DFT results

1. SiH3Cl adsorbed on amorphous Al2O3 with 7.2 OH per nm², coverage 0.90 per nm², intact: HSE06-D3//r²SCAN+rVV10 (remark: not checked against measurements; one small patch, and a learned potential made the glass; the surface is metastable, as it has a lower form; a bond of the surface opens) adsorption energy E_ads (negative = exothermic) -1.18 eV
2. gaseous TiOF2, name: difluorooxotitanium: ωB97M-V//ωB97X-D3(BJ) cation relaxation energy (E_relaxed − E_neutral geometry) -0.90 eV, energy of the optimised anion relative to the vertically formed anion -0.29 eV
3. NbAs [I41md], self-supporting film (orientation (001), thickness 1.18 nm), 8-atomic-layer slab, asymmetrically terminated, topmost layer Nb: PBEsol on rescaled r²SCAN geometries largest atomic moment, m_max 0.82 μ_B, minimum local magnetic moment (negative if antiparallel to the largest) -0.02 μ_B, sum of local magnetic moments per 8-atom cell 0.86 μ_B
4. a-In–Ga–Zn–O with cation ratio In:Ga:Zn = 5:1:6, O atom (bonded to 1 In and 2 Zn; to 1 In and 3 Zn without the defect; 2.29 Å from the defect) at interstitial H (charge -1; as a hydroxyl; nearest metals Zn at 2.4 Å, Zn at 2.5 Å, In at 2.5 Å, Zn at 2.5 Å and In at 2.9 Å): HSE06 on r²SCAN geometries (remark: such values missed their lab check; a learned potential made the glass; metals trap two of the electrons, and in HSE06 such forms are almost never as stable as charge +1; includes a lasting rearrangement of the glass) oxygen-17 quadrupolar coupling C_Q 3.64 MHz
5. shorted BaTiO3 FeCAP (P4mm phase, (001) orientation) with SrO-terminated SrRuO3(001) on both sides, 17 cation planes thick, ending in TiO2, cubic perovskite SrRuO3 strained to fit the film, abrupt single-domain model, with Hf in place of all the outermost cations at its top interface, at the top electrode: TASK on r²SCAN+rVV10 geometries (remark: the same calculation in r2SCAN+rVV10 missed its lab check; includes any change in the interface's bonding) ferroelectric modulation of the electron barrier height (polarisation away from minus towards the electrode) 0.70 eV
6. an isolated pair of neutral Ar and I atoms, lowest electronic state found, relative to the separate atoms: scalar-relativistic LDA (remark: not checked against measurements) interaction energy at a separation of 0.25 Å 9842.7 eV, interaction energy at a separation of 0.3 Å 6504.3 eV, interaction energy at a separation of 0.35 Å 4387.1 eV, interaction energy at a separation of 0.4 Å 3081.7 eV, interaction energy at a separation of 0.45 Å 2243.3 eV, interaction energy at a separation of 0.5 Å 1685.0 eV
7. monoclinic P21/c Hf0.5Zr0.5O2 doped with 6.25% Ce on the cation sites, epitaxial constraint: polar phase (001), biaxial strain -1%, orientation of lowest energy for this phase, 1 SQS, Hf15Zr15Ce2O64: HSE06 on r²SCAN+rVV10 geometries (remark: not checked against measurements) calculated bandgap energy (counting any defect levels) 4.25 eV
8. Ti2N [P42/mnm], one O atom captured by the N monovacancy, O at a site neighboring 6 Ti: DFT-r2SCAN smallest ħω of the three localized O modes in a rigid host lattice 56 meV, intermediate ħω of the three localized O modes in a rigid host lattice 60 meV, highest O vibrational frequency ħω in the rigid-lattice approximation 60 meV
9. 4H-SiC, complex formed by substitutional Cl on the C site and the O interstitial, polytype 4H, defect charge +3, local symmetry C1: PBEsol at r²SCAN's lattice (remark: the structure may be metastable in r2SCAN) oxygen–carbon bond distance in the defect center 1.423 Å
10. ZrSi2 [Cmcm], one H atom captured by the Zr monovacancy, H coordinated by 1 Si and 1 Zr, vacancy formation energy included, H referenced to H2 gas and removed Zr to elemental Zr: RPBE on rescaled r²SCAN geometries (remark: not checked against measurements) energy of solution ΔE_sol (ZPE not included) 4.00 eV
11. isolated system of one neutral helium atom and one neutral indium atom, most stable electronic state found within the spin-unrestricted approach: scalar-relativistic r²SCAN ⟨S**2⟩ at r = 0.07 Å 3.75, ⟨S**2⟩ at r = 0.1 Å 3.75, ⟨S**2⟩ at r = 0.125 Å 3.75, ⟨S**2⟩ at r = 0.15 Å 3.75, ⟨S**2⟩ at r = 0.2 Å 3.75, ⟨S**2⟩ at r = 0.25 Å 3.75
12. amorphous InGaZnO4, O atom (bonded to 1 In, 1 Ga and 1 Zn; 2.69 Å from the defect) at interstitial H (charge +1; as a hydroxyl; nearest metals Ga at 2.5 Å, Zn at 2.6 Å, Zn at 2.7 Å, In at 2.7 Å and Zn at 3.1 Å): DFT-r2SCAN (remark: not checked against measurements; a learned potential made the glass; without the cell's charged background, about 0.2 eV higher per unit of positive charge; with the core hole its sign may differ) initial-state O 1s core-level binding energy shift relative to the O average in the defect-free film -0.67 eV, initial-state O 1s core-level shift (CLS) from the same atom's binding energy in the pristine structure 0.07 eV
13. Si2N2O [Cmc21], substitutional Mn on the Si site, ground-state structure at each charge state q: DFT-HSE06 (remark: the supercell may bias an open shell's anisotropy; not checked against measurements) lowest principal elastic dipole moment at charge -1 and EF = Ev (positive sign: defect expands the lattice) 4.5 eV, median eigenvalue of Pij for q = -1 and EF = Ev (positive = lattice expansion) 9.3 eV, largest eigenvalue of the defect force-dipole tensor at charge -1, with the Fermi level at the valence band edge (positive when the defect expands the lattice) 14.1 eV
14. Re7B3 [P63mc], r2SCAN structure: LAK + Boltzmann transport with a constant relaxation time (remark: the same calculation in r2SCAN missed its lab check on Hall coefficients for a constant mean free path; a component's sign depends on the scattering that is assumed) ordinary low-field Hall coefficient RH for B ∥ a at 295 K (negative for electrons) -0.730 ×10⁻¹⁰ m³/C, low-field ordinary Hall coefficient RH at 295 K for B ∥ c -4.08 ×10⁻¹⁰ m³/C, ordinary ⟨RH⟩ (295 K, B → 0, orientation average) -1.84 ×10⁻¹⁰ m³/C
15. amorphous WO3 with 4.1 OH per nm² (a model of tungsten's native oxide) versus amorphous HfO2 with 6.7 OH per nm², initial uptake of MoO2Cl2 after the inhibitor butanethiol (100 Pa; a layer with a one-molecule gap in each cell wherever it stays), precursor at 10 Pa: transition-state theory on HSE06-D3(BJ)//r²SCAN+rVV10 (no better than guessing on published processes) (remark: r2SCAN+rVV10 missed its lab check on sticking probabilities; first steps on ideal surfaces, not a film's selectivity; one patch of a glass that a learned potential made; the limits are for a further step that takes 1 s or no time; this approach missed its lab check on selectivity; uptake on oxidised W is rough) lower bound on log₁₀(r_W,ox/r_HfO2) for oxidized W at 250 °C -1.9, lower bound on log₁₀(r_W,ox/r_HfO2) for oxidized W at 400 °C -2.5, log10(rox-W/r_HfO2) upper bound (250 °C) -0.1, log10(rox-W/r_HfO2) upper bound (400 °C) -0.6
16. CH3-functionalized a-SiO2 with 4.1 Si-CH3 sites per nm², P atom (in a molecule with no bond to the surface; bonded to 3 O and C) of intact adsorbed BuPO3H2, adsorption density 0.69 nm⁻²: PBEsol ΔSCF on r²SCAN+rVV10 geometries (remark: not checked against measurements; one small patch, and a learned potential made the glass) core-level P 2p3/2 binding-energy shift (relative to P bonded to 3 O and C in gaseous BuPO3H2) -1.35 eV
17. gaseous NsBu2, name: di-sec-butylaminyl radical: PBE0-D3(BJ)//ωB97X-D3(BJ) (remark: not checked against measurements) vertical IE 8.58 eV, ionization energy (adiabatic, cation rearranged) 4.53 eV, vertical first electron affinity 0.42 eV, vertical photodetachment energy of the anion 0.82 eV
18. a-GaZnO (Ga:Zn = 1:2), O atom (neighbours Ga at 1.81 Å (which has 4 O), Zn at 1.91 Å (4 O), Zn at 1.93 Å (4 O); 2.6 Å from the defect) at interstitial H (charge -1; as H on metal; nearest metals Zn at 1.6 Å, Zn at 1.8 Å, Zn at 2.8 Å, Zn at 3.2 Å and Ga at 3.3 Å): DFT-r2SCAN (remark: such values missed their lab check; a learned potential made the glass; usually not the lowest form at this charge; includes a lasting rearrangement of the glass) oxygen-17 quadrupolar coupling C_Q 6.29 MHz, EFG tensor asymmetry 0.14
19. bond scission in SiCl2N(C(CH3)(NCH(CH3)2))(CH(CH3)2)* giving iPr-amd* + SiCl2* on NiSi(111) with mixed Ni/Si termination, iPr-amd: N,N'-diisopropylacetamidinate: RPBE//rev-vdW-DF2 (remark: not checked against measurements) energy of reaction with all species adsorbed separately -0.61 eV
20. a-In–Ga–Zn–O with cation ratio In:Ga:Zn = 2:1:1, O atom (bonded to 4 In; 3.84 Å from the defect) at interstitial H (charge -1; as H on metal; nearest metals In at 1.8 Å, Ga at 2.4 Å, In at 2.6 Å, In at 3.2 Å and Zn at 3.4 Å): DFT-r2SCAN (remark: such values missed their lab check; a learned potential made the glass; usually not the lowest form at this charge; includes a lasting rearrangement of the glass; the sign means little, as η is near 1) oxygen-17 quadrupolar coupling C_Q -2.77 MHz, EFG tensor asymmetry 0.94
21. RhCp(CO)2 adsorbed on Rh(111) precovered with 12.7 H per nm², slab area 1.57 × 10⁻¹⁴ cm² per cell: RPBE//rev-vdW-DF2 (remark: the same calculation in rev-vdW-DF2 missed its lab check on clean surfaces) E_ads (negative if bound) -0.71 eV
22. dissociative ionization of gaseous InBr3(CO) by electron impact to give InBr3 + CO⁺ + 2 e⁻: PBE0-D3(BJ)//ωB97X-D3(BJ) (remark: not checked against measurements) thermochemical threshold at 0 K 14.29 eV
23. reaction in which H3PO4 in water splits the Si–N bond of Si(NH2)-NH at one vertex of a Si4(NH)6 cage mimicking silicon nitride (all other vertices bearing H), 3 more waters included explicitly, 1 mol dm⁻³ etchant, proceeds directly with no adduct: ωB97M-V/SMD//B3LYP-D4 (remark: this method missed its lab check; ωB97M-V's Si-N barriers are far below those from measured etch rates) gas-phase electronic contribution to ΔG‡ at 25 °C 76.7 kJ mol⁻¹, implicit solvation contribution to the free energy barrier at 25 °C -65.8 kJ mol⁻¹, ZPE correction to the activation free energy at 25 °C 3.1 kJ mol⁻¹, thermal enthalpy part of the Gibbs energy barrier at 25 °C -2.0 kJ mol⁻¹, −TΔS‡ at 25 °C 5.0 kJ mol⁻¹
24. slab model of the orthorhombic Pca21 ZrO2 (100) surface (free-standing, 6 cation layers), polar c axis, coverage of 1 HF per 26 Å² on each face: r²SCAN+rVV10 (remark: not checked against measurements) mean bond length of surface fluorine with 2 cation neighbours 2.13 Å, ⟨q_Bader⟩ of surface F_2c -0.76 e, mean bond length of surface oxygen with 2 cation neighbours 1.99 Å, ⟨q_Bader⟩ of surface O_2c -1.22 e, mean bond length of surface oxygen with 3 cation neighbours 2.15 Å, ⟨q_Bader⟩ of surface O_3c -1.35 e
25. unmodified anatase TiO2(101), etch step CH3F(g) → CH3 (on 1 O) + F (on 1 Ti) (CH3F breaking its C-F bond), periodic surface cell, 1.16 nm² in area: transition-state theory on HSE06-D3(BJ)//r²SCAN+rVV10 (remark: not checked against measurements) log10 of the rate in s⁻¹ at which a free site reacts over the barrier with the gas at 1 Torr, 25 °C -19.3, log10 of the rate in s⁻¹ at which a free site reacts over the barrier with the gas at 1 Torr, 250 °C -10.4, log10 of the rate in s⁻¹ at which a free site reacts over the barrier with the gas at 1 Torr, 600 °C -5.4, log10 k (k in s⁻¹) at 25 °C, starting from the adsorbed state -17.7, log10 k (k in s⁻¹) at 250 °C, starting from the adsorbed state -5.0, log10 k (k in s⁻¹) at 600 °C, starting from the adsorbed state 1.7
26. the gas-phase reaction Pt(thd)2 → Pt(thd) + thd, thd: 2,2,6,6-tetramethyl-3,5-heptanedionato: PBE0-D3(BJ) (remark: not checked against measurements) bond-breaking enthalpy at 298 K 477.2 kJ mol⁻¹, entropy of reaction at 298 K and 1 bar 271 J/(mol K)
27. a-In–Ga–Zn–O with cation ratio In:Ga:Zn = 1:2:1, Ga atom (neighbours O at 1.83, 1.83 and 1.85 Å; H at 1.64 Å; nearest metal In at 3.09 Å; 1.64 Å from the defect) at an O vacancy holding one H (charge +1; as H on metal; the missing O was bonded to 1 In, 1 Ga and 1 Zn; nearest metals Ga at 1.7 Å, Zn at 1.9 Å, In at 2.9 Å, Zn at 3.5 Å and Ga at 3.5 Å): r²SCAN ΔSCF (remark: not checked against measurements; a learned potential made the glass; includes a lasting rearrangement of the glass; without the cell's charged background, about 0.2 eV higher per unit of positive charge) ΔEB(Ga 2p) with respect to the pristine-film Ga average -0.03 eV
28. β-Ga2O3, substitutional N on the O site, oxygen site having 3 gallium neighbours, mean distance 1.91 Å, excess of spin-up over spin-down worth 1 μB at charge +2 and 0 μB at charge +1, charge +1 relaxed to a metastable form: HISS (remark: this method missed its lab check) (+2/+1) charge transition level above the VBM 2.86 eV, (+2/+1) charge transition level below the CBM 2.53 eV
29. gas-phase dissociation BMe3(AsH3) → BMe3 + AsH3: CCSD(T)//ωB97X-D3(BJ) (remark: not checked against measurements) bond dissociation energy at 0 K 0.05 eV
30. one W atom on free-standing monolayer 1H-MoTe2 with one Mo vacancy, where it lands: r²SCAN+rVV10 net atomic charge of W from Bader analysis 0.61 e, atomic moment of tungsten by Hirshfeld analysis 2.38 μ_B, M_tot 2 μ_B, shortest W-Te distance 2.54 Å
31. polar orthorhombic (Pca21) Hf0.5Zr0.5O2 with Ca on 3.12% of the cation sites and compensating vacancies on 1.56% of the O sites, (111) film at +2% biaxial strain, one quasi-random Zr16Hf15CaO63 cell: DFT (LDA) (remark: not checked against measurements) cell length a 5.238 Å, b-axis length 5.046 Å, lattice parameter c 5.063 Å
32. Al substituting for Hf paired with an O vacancy at the 180° domain wall on (010) in polar orthorhombic (Pca2₁) Hf0.5Zr0.5O2, tetragonal pattern: kept, polar layers: in register, cation order: alternating planes along c, defect charge: +1, positions in nonpolar parent cell: (0, 0, 0) and (0.25, -0.25, 0.25), O site coordination: 3, wall area per defect: 53 Å²: r²SCAN on r²SCAN+rVV10 geometries (remark: not checked against measurements; the defect partly reverses its neighbours; uncorrected for its images' field, which can attract the wall) abs(E_domain 1 − E_domain 2) of the defect 0.610 eV